First-principles data

crystal  symmetry  system  method  remark  result
Si-O bond breaking by H2O, with assistance from H₃PO₄, in the water-solvated SiH(GeH₃)₂-OH cluster model of SiGe  -  explicit solvation by 3 further H2O, 1 mol dm⁻³ etchant, by an associative mechanism  B3LYP-D4/C-PCM  this method missed its lab check  Gibbs energy rise at 25 °C (between the two points that set ωB97M-V's barrier) 63.9 kJ/mol
otherwise adsorbate-free Ge(001)-(2×1)  -  reaction In(CH3)2* → InCH3* + CH3* (decomposition of an adsorbed fragment; the group's CH3 moves to a surface Ge atom that is three or more bonds from its site, and its In atom bonds to a surface Ge atom that is two bonds from its site) at the two atoms of one dimer (Ge-In(CH3)2 and Ge-CH3), A = 2.56 nm² per surface cell  rev-vdW-DF2//r2SCAN+rVV10  r2SCAN+rVV10 missed its lab check on barriers; the reference surface relaxed to a lower form  activation barrier 0.55 eV; reverse barrier 1.18 eV
La at the Σ9 (114)[1-10] symmetric tilt grain boundary in bcc Mo  -  one solute atom per 0.84 nm²  r²SCAN  not checked against measurements  free-surface segregation energy from a substitutional site in bulk Mo (negative if bound) (solute at its most stable site on either fracture surface) -5.26 eV
a-In-Zn-O (cation ratio In:Zn = 2:1)  -  O atom (neighbours Zn at 2.16 Å (which has 5 O), In at 2.27 Å (6 O), In at 2.28 Å (5 O), In at 2.28 Å (5 O), In at 2.34 Å (5 O); 2.38 Å from the defect) at an O vacancy holding one H (charge +1; as H on metal; the missing O was bonded to 3 In; nearest metals In at 2.0 Å, In at 2.3 Å, In at 2.4 Å, In at 3.1 Å and In at 3.2 Å)  HSE06 on r2SCAN geometries  such values missed their lab check; a learned potential made the glass; the structure isn't a minimum in HSE06; the sign means little, as η is near 1  quadrupole coupling C_Q of ¹⁷O -1.86 MHz; field-gradient asymmetry η 0.98
H elimination from adsorbed cyclo[CH₂CHCHCHCHCHCHCH] to cyclo[CHCHCHCHCHCHCHCH]* and H* on the η2-CuAl(001) surface terminated by both Al and Cu (axes b < c < a)  -  -  rev-vdW-DF2  not checked against measurements  reaction energy (each species adsorbed separately) -0.14 eV
Zr  P6₃/mmc, #194  B bound to a monovacancy, B with 6 Zr neighbors, incl. vacancy formation, μ_B from α-rhombohedral B  r2SCAN+rVV10 on rescaled r2SCAN geometries  not checked against measurements; a site further from the vacancy may bind it more  solution energy (without zero-point energy) 1.82 eV
Ir(111) (clean surface)  -  ordered monolayer of the alkyne C8H6 (R-C≡CH → RCC* + ½ H2, R = phenyl), molecular coverage 4.49 nm⁻², 2 per periodic cell  optB88-vdW on rev-vdW-DF2 geometries  not checked against measurements; noisy by about 0.05 eV  work function of the uncoated surface 5.78 eV
MoS₂ (molybdenum sulfide)  -  struck Mo lattice atom, 2H stacking, CN = 6 (S), N = 150 atoms, T = 0 K, lattice from r2SCAN+rVV10, recoil tilted ~3° from [0001], 48° from the vector to a bonded atom, impact parameter b = 0.2 Å for the S 4.7 Å downrange  r2SCAN molecular dynamics  not checked against measurements; from the kinematics of one head-on collision with a free atom  minimum H ion energy to give the threshold recoil (for any lasting damage) 364 eV; minimum He ion energy to give the threshold recoil (for any lasting damage) 97.6 eV; minimum B ion energy to give the threshold recoil (for any lasting damage) 41.2 eV; minimum F ion energy to give the threshold recoil (for any lasting damage) 27.2 eV; minimum Ar ion energy to give the threshold recoil (for any lasting damage) 18.1 eV; minimum As ion energy to give the threshold recoil (for any lasting damage) 15.2 eV
Mo(CO)₆ + chlorinated monoclinic HfO₂(1̄11) system with 2.3 terminal and 6.9 bridging Cl per nm²  -  associative (non-dissociative) adsorption at 0.76 nm⁻²  HSE06-D3//r2SCAN+rVV10  not checked against measurements  adsorption energy (negative if bound) -0.61 eV
gas-phase ion-pair formation e⁻ + NbO(OH)(OiPr)2 → Nb(OH)(OiPr)2⁺ + O⁻ + e⁻  -  -  B2GP-PLYP-D3(BJ)//ωB97X-D3(BJ)  not checked against measurements  thermochemical threshold energy at 0 K 12.09 eV
interstitial H near the interface of Si3N4 on Si(111)  -  2.4 Å into the Si from interface 2, bonded to 1 Si at charge +1, bonded to 1 Si at charge -1, Fermi level at the VBM of Si, against H2 molecules  r²SCAN  one site in one model; not checked against measurements  formation energy (charge +1) -0.19 eV; formation energy (charge 0) 1.15 eV; formation energy (charge -1) 2.00 eV
(100) surface of silicon, initially bare with p(2×2) buckled dimers, after addition of 13.5 fluorine atoms per square nanometer  -  one impact of a neutral 35 eV Ar atom, normal incidence (θ = 0°), target point 0.1 Å from the highest Si atom, passing 1.30 Å from F 0.8 Å above the top and 1.50 Å from F 0.6 Å above the top, slab held at 0 K, at F_max on the projectile  r2SCAN+rVV10 on r2SCAN geometries  not checked against measurements; one trajectory, not a mean  potential energy (relative to the slab at rest and the projectile far away) 17.97 eV